When the reaction [C6H5O3P]H* + Ru(EtCp)2 → [C6H5O3P]Ru(EtCp)* + EtCpH (Ru(EtCp)2 = bis(ethylcyclopentadienyl)ruthenium) at a full inhibitor layer of phenylphosphonic acid (bound by PhPO3H2 + OH* → PC6H6O3* + H2O; 3.4 per nm²) on amorphous SiO$_{2}$ with 4.1 OH/nm² (1.45 nm² cell, gas at 10 Pa) is calculated with transition-state theory on r2SCAN+rVV10 (remark: not checked against measurements; from a constrained structure, not a true saddle; one patch of a glass that a learned potential made; the slab has a lower form; with estimated vibrations), the log₁₀ of the net reaction rate per surface site (s⁻¹) at 150 °C, side reactions ignored is -24.0, the log₁₀ of the net reaction rate per surface site (s⁻¹) at 250 °C, side reactions ignored is -20.1 and the log₁₀ of the net reaction rate per surface site (s⁻¹) at 350 °C, side reactions ignored is -17.4.
When the reaction Ru(tmm)(CO)3 → C7H5O3Ru* + H* (by C-H scission; Ru(tmm)(CO)3 = tricarbonyl(trimethylenemethane)ruthenium) at a full inhibitor layer of p-toluidine (bound by toluidine → C7H8N* + ½ H2; 1.9 per nm²) on clean Ru(0001) surface (1.57 nm² cell, gas at 10 Pa) is calculated with transition-state theory on rev-vdW-DF2//r2SCAN+rVV10 (remark: not checked against measurements; no path to this product was searched; the inhibitors move aside, over an unknown barrier; with estimated vibrations), the log10 of the rate constant of the reverse reaction in s⁻¹ at 250 °C is -12.3.
When the reaction Ru(tmm)(CO)3 → Ru(tmm)(CO)2* + CO* (Ru(tmm)(CO)3 = tricarbonyl(trimethylenemethane)ruthenium) at a full inhibitor layer of acetone (bound by acetone → C3H5O* + ½ H2; 3.4 per nm²) on clean TiN(100) (1.78 nm² cell) is calculated with optB88-vdW//r2SCAN+rVV10 (remark: not checked against measurements; from a constrained structure, not a true saddle; its electronic state is in doubt), the E$_{a}$ from the adsorbed state is 1.44 eV.
We ran rev-vdW-DF2//r2SCAN+rVV10 on the reaction [C6H6N]* + SiH3(NSi2H6) → NSi2H6* + [C6H6N]SiH3 at a full inhibitor layer of aniline (bound by aniline → C6H6N* + ½ H2; 5.4 per nm²), less one molecule per cell, on clean Cu(111) surface (1.48 nm² cell) (remark: not checked against measurements; a higher saddle may lie on the way; the top may be a constrained point on the way into the layer) and found that its TS energy relative to separated reactants is 1.97 eV.
When the reaction F* + Hf(MeCp)2Me(OMe) → Me* + Hf(MeCp)2F(OMe) (Hf(MeCp)2Me(OMe) = methoxo(methyl)bis(methylcyclopentadienyl)hafnium) on amorphous HfO2 with 6.7 F per nm² (1.19 nm² cell) is calculated with ωB97M-V//r2SCAN+rVV10 (remark: not checked against measurements; one patch of a glass that a learned potential made; the slab has a lower form), the reaction energy from the separated reactants to the adsorbed products is -1.36 eV, the net reaction energy with reactants and products at infinite separation is 0.15 eV and the gaseous product desorption energy is 1.51 eV.
We ran transition-state theory on rev-vdW-DF2//r2SCAN+rVV10 on the reaction C3H9Si* → CH3* + C2H6Si* at a full inhibitor layer of chlorotrimethylsilane (bound by SiMe3Cl → SiC3H9* + Cl*; 2.0 per nm²) on clean W(110) surface (1.48 nm² cell) (remark: r2SCAN+rVV10 missed its lab check on layers' densities and losses; faster ways of decomposing weren't searched; the product can fall back, so it assumes a further step that takes 1 s; the products may lie far above their lowest places; with estimated vibrations) and found that its log₁₀ of the net reaction rate per surface site (s⁻¹) at 150 °C, side reactions ignored is -5.3, its log₁₀ of the net reaction rate per surface site (s⁻¹) at 250 °C, side reactions ignored is -4.3, its log₁₀ of the net reaction rate per surface site (s⁻¹) at 350 °C, side reactions ignored is -3.7 and its log₁₀ of the net reaction rate per surface site (s⁻¹) at 450 °C, side reactions ignored is -3.2.